First-principles data

wurtzite AlN, magnesium-beryllium pair (Mg_Al–Be_Al), charge 0, spin 1, about C1 symmetry; r2SCAN on HSE06 geometries; summed spin population Σρ(Al): 0.01 electrons; summed spin population Σρ(Be): 0.00 electrons; summed spin population Σρ(Mg): 0.03 electrons; summed spin population Σρ(N): 1.96 electrons
θ-Al2O3 (C2/m), N on O's site next to a vacancy of O, charge 0, spin 1/2, on the O site with 3 Al at a mean 1.83 Å and the O site with 4 Al at a mean 1.93 Å, about Cs symmetry; PBEsol on HSE06 geometries (remark: this charge is never the stable one); summed spin population Σρ(Al): 0.67 electrons; summed spin population Σρ(N): 0.04 electrons; summed spin population Σρ(O): 0.29 electrons